According to transition-state theory on HSE06-D3(BJ)//r²SCAN+rVV10, the reaction Si (second layer) + Ge (top layer) → Si (top layer) + Ge (second layer) (direct exchange between the top two layers; the two bonded atoms swap places directly, with no adatom or vacancy to help) on clean germanium-terminated silicon (001) surface, 2×1 (2.36 nm² surface cell) (remark: not checked against measurements) has a log₁₀ of the first-order rate constant for barrier crossing at 400 °C, in s⁻¹ of 0.2, a log₁₀ of the first-order rate constant for barrier crossing at 600 °C, in s⁻¹ of 3.3, a log₁₀ of the first-order rate constant for barrier crossing at 800 °C, in s⁻¹ of 5.2 and a log₁₀ of the first-order rate constant for barrier crossing at 1000 °C, in s⁻¹ of 6.6.

At the transition-state theory on rev-vdW-DF2//r²SCAN+rVV10 level, the reaction SiCl4(g) + H* → SiCl3* + HCl(g) (exchange with a surface group; the two bonds swap partners) at a surface Si atom that is rebonded to a step on H-covered Si(001)-2×1 with rebonded SB steps (4.73 nm² surface cell) (remark: not checked against measurements; a lower path may exist) shows a log₁₀ of the first-order rate constant for reaction from the adsorbed state, in s⁻¹, at 800 °C of 5.1 and a log₁₀ of the first-order rate constant for reaction from the adsorbed state, in s⁻¹, at 1000 °C of 6.4.

At the transition-state theory on r²SCAN+rVV10 level, the etch step (*O)2Si(OH)2 + HF(g) + HF(g) → (*O)2SiF(OH) + HF(g) + H2O(g) (HF replacing OH, with a second HF as the proton's relay) on α-quartz SiO2(0001) with 9.7 geminal silanols per nm² (1.44 nm² cell) (remark: this method missed its lab check on barriers; the products lie above the transition state) shows a log10 of the first-order rate constant in s⁻¹ for reaction of the adsorbed reactant at 25 °C of 0.8, a log10 of the first-order rate constant in s⁻¹ for reaction of the adsorbed reactant at 250 °C of 5.4 and a log10 of the first-order rate constant in s⁻¹ for reaction of the adsorbed reactant at 600 °C of 7.7.